First-principles data

bond scission of adsorbed CH2C that gives CHC* and H* on copper (111) by rev-vdW-DF2 (remark: this method missed its lab check) => reaction barrier measured from the adsorbed reactant 1.18 eV
indium arsenide, vacant In lattice site, charge state -3 by hybrid DFT (HSE06) (remark: from a small supercell, whose images affect the defect strongly; a lower structure may have been missed; this charge state may not be the stable one) => vacancy–As distance (4 nearest As atoms) 2.30 angstrom
gas-phase dissociative electron attachment e⁻ + GeH3(NEt2) → GeH2(NEt2)⁻ + H by B2GP-PLYP-D3(BJ)//ωB97X-D3(BJ) (remark: not checked against measurements) => thermodynamic threshold (T = 0 K) 1.83 eV
amorphous In-Ga-Zn-O (In:Ga:Zn = 3:1:2), O atom (bonded to 1 Ga and 3 Zn; 3.12 Å from the defect) at an O vacancy (charge 0; the missing O was bonded to 2 In, 1 Ga and 1 Zn; nearest metals Ga at 1.5 Å, In at 1.9 Å, Zn at 2.0 Å, In at 2.6 Å and Ga at 3.0 Å) by LAK on r2SCAN geometries (remark: such values missed their lab check; a learned potential made the glass; the sign means little, as η is near 1) => ¹⁷O quadrupole coupling constant (C_Q) -2.76 MHz
hydroxylated m-HfO2(-111) slab with 2.3 singly coordinated and 2.3 bridge-bonded OH groups per nm² of surface, Hf atom (bonded to 3 N and 5 C) of intact adsorbed HfCp(NMe2)3, at a coverage of 0.76/nm² by HSE06 ΔSCF on r2SCAN+rVV10 geometries (remark: not checked against measurements; less sure for a transition metal in a compound) => hafnium 4f7/2 binding energy minus that of hafnium bonded to 3 nitrogen and 5 carbon atoms in gaseous HfCp(NMe2)3 0.80 eV
diniobium nitride (P-31m, No. 162), interstitial hydrogen (H_{i}) diffusion, highest TS for 2D diffusion in the (001) plane, H coordination: 3 Nb + 1 N by DFT (r2SCAN) => net Bader charge of hydrogen -0.61 e, QTAIM atomic basin volume of H 4.4 Å³
amorphous In-Zn oxide (In:Zn = 1:1), In atom (bonded to 6 O; to 5 O without the defect; 3.01 Å from the defect) at an O vacancy (charge +2; the missing O was bonded to 2 In and 1 Zn; nearest metals In at 2.1 Å, Zn at 2.2 Å, In at 2.3 Å, Zn at 2.9 Å and In at 2.9 Å) by LAK on r2SCAN geometries (remark: such values missed their lab check, which had only other elements; a learned potential made the glass) => ¹¹⁵In quadrupolar coupling constant C_Q 338 MHz
the gas-phase dissociation BCl(NH2)⁺ → BCl + NH2⁺ by ωB97M-V//ωB97X-D3(BJ) (remark: not checked against measurements) => dissociation energy (T = 0 K) 8.41 eV
gaseous TaI, name: tantalum monoiodide by r2SCAN-D4//ωB97X-D3(BJ) (remark: not checked against measurements; includes a large, rough spin-orbit shift; a ground state's spin is unsure; not a one-electron transition, so may not be a spectrum's first strong band; probably a little low, as the bonds to iodine come out too short) => E(neutral) − E(anion) with both at the neutral equilibrium geometry 1.39 eV
β-silicon nitride, Al_{Si}–H_{i} pair, charge 0, atom: N with 2 Si at 1.69 Å and 1 Al at 1.80 Å, 1.8 Å from the defect by DFT (r2SCAN) => net Bader charge on N in the ground state -2.32 e, N Bader charge variation ΔQ with respect to the perfect lattice -0.01 e
Ga2O3 with an amorphous structure, Ga atom (bonded to 4 O; 3.36 Å from the defect) at an O vacancy holding one H (charge +1; as H on metal; the missing O was bonded to 4 Ga; nearest metals Ga at 1.8 Å, Ga at 2.1 Å, Ga at 2.2 Å, Ga at 2.3 Å and Ga at 3.4 Å) by HSE06 on r2SCAN geometries (remark: such values missed their lab check; a learned potential made the glass) => ⁷¹Ga quadrupole coupling C_Q (eQV_zz/h) 24.6 MHz
the gas-phase dissociation Si(nPr)Cl2⁺ → SiCl2 + nPr⁺ (rearranged) by ωB97M-V//ωB97X-D3(BJ) (remark: not checked against measurements) => dissociation energy (T = 0 K) 1.99 eV